Calculated properties

Within r2SCAN, ScAl3N4 (Amm2) (at 2 GPa) is found to have a longest N–neighbour distance in the first coordination sphere of 2.055 Å and a relative volume change of -1.034 %.

orthorhombic ordered Mo1.5W0.5N (#25) (-1% uniaxial deformation along [001]) was studied in r2SCAN, where its longest N–neighbour distance in the first coordination sphere equals 2.224 Å and its strain averaged over the two transverse directions equals 0.276 %.

Within r2SCAN+rVV10, monoclinic AlBN2 (#6) (+0.75% (100) biaxial strain) is found to have a longest N–neighbour distance in the first coordination sphere of 1.618 Å and a strain perpendicular to the (100) plane of -0.329 %.

orthorhombic Si2CN4 (#41) (+2.4% uniaxial deformation along [100]) was studied in HSE06, where its longest N–neighbour distance in the first coordination sphere equals 1.738 Å and its strain averaged over the two transverse directions equals -0.470 %.